[r2SCAN+rVV10] AuNiBi2(10-10) (P-3m1, #164), film 15.0 angstroms in thickness (remark: doubtful): DOS near EF (about ±0.2 eV) = 0.459 states/eV per atom
[HISS] MgCu3Ga2 (P63/mmc), (10-10) surface, 10.8 Å film: DOS near EF (about ±0.2 eV) = 0.219 states/eV per atom